| Compound | Symmetry | Case | Method | Remark | Band gap in PBE [eV] | measured |
|---|---|---|---|---|---|---|
| Mn5Si3-type Zr$_5$Si$_3$ | - | compare: mixture | DFT (PBE) | - | 0.00 | band gap = 0 eV (a metal, no gap) |
| trigonal LaN₂Pr | P3m1, no. 156 | compare: mixture | DFT (PBE) | 4f levels left out | 1.48 | - |
| Cu$_3$MoO$_6$ | P1, no. 1 | compare: mixture | DFT (PBE) | - | 0.00 | - |
| Zr$_2$CuSb$_3$ | P$\bar{4}$m2, no. 115 | compare: mixture | DFT (PBE) | - | 0.00 | - |